First-principles data

Compound & Space group & Method & Result \\
\hline
YScTe2Se2 & P2_1 & DFT-HSE06 & calculated least direct gap 1.15 eV \\
ZnGaAsS & R3m & DFT-HSE06 & calculated least direct gap 1.85 eV; density 4.66 g/cm³ \\
Pb4MgTeSe4 & I4/m & DFT-HSE06 & calculated least direct gap 1.51 eV \\
BeZnSi2P4 & I-4 & DFT-HSE06 & calculated least direct gap 1.97 eV \\
BaCa2P2 & P-3m1 & DFT-HSE06 & calculated least direct gap 2.25 eV; calculated band gap with spin-orbit coupling 2.16 eV \\
NiCr(BO3)2 & R-3 & r²SCAN+U & calculated least direct gap 0.61 eV \\
NaLaSn2(P2S6)2 & P1 & DFT-HSE06 & calculated least direct gap 3.14 eV; calculated band gap with spin-orbit coupling 2.97 eV \\
Cd2ZnSe2S & Cmc2_1 & r²SCAN+rVV10 & calculated least direct gap 1.47 eV \\